PBEsol+DMFT predicts that the Co-Ni-Cu compound Co<sub>3</sub>NiCu<sub>2</sub> [Amm2] has a largest long-lived d-shell local moment in the paramagnetic state of 1.177 μ_B, a largest instantaneous d-shell magnetic moment of 1.694 μ_B and a mass enhancement m*/m of 3.114.

BLYP gives the Mo-Pt-Co compound Mo<sub>3</sub>Pt<sub>3</sub>Co<sub>2</sub> [Pmm2] (+4.5% shear, axes [001] and [100]) a near-Fermi-level density of states (DOS, window half-width ≈ 0.2 eV) of 1.004 states/eV per atom, a spin polarization P close to the Fermi level of -20.33 % and a maximum local spin moment of 1.355 μ_B.

PET-OMat-S (machine-learned potential) gives potassium lead hafnium selenide (K<sub>2</sub>PbHfSe<sub>4</sub>) [P2/m] a ΔH<sub>f</sub> of -1.14 eV per atom.

EAM (force field) predicts that Fe4Pt4Ni [I4/mmm] (at 4 GPa) has a volume of 12.2 Å3/atom.

DFT (r2SCAN) gives scandium cobalt carbide (ScCo<sub>2</sub>C) [P6<sub>2</sub>22] (P = 7.5 GPa) a volume of 10.9 Å3/atom.

DFT (PBEsol) predicts that the U-Ru-Ga compound URuGa<sub>5</sub> [P4/mmm] (+2.4% strain along the [001] axis, no transverse cell relaxation) has a total magnetic moment per atom of 0.00 μB/atom.

PET-OMAD-S+D3(BJ) (machine-learned potential) gives H<sub>4</sub>IN phase III a B<sub>0</sub> of 11 GPa. Measurements on H4IN (8-coordinate, Pm-3m) find a bulk modulus of 18.8 GPa (8-coordinate polymorph).

DFT (PBEsol) gives InS<sub>4</sub>Sb [P-1] a crystallographic density D<sub>x</sub> of 4.497 g/cm^3, an average nearest-neighbour interatomic distance of 2.399 Å, a lattice parameter a of 7.707 Å, a unit-cell parameter b of 8.938 Å, a lattice parameter c of 9.284 Å and an average first-shell bond length around the S site of 2.562 Å.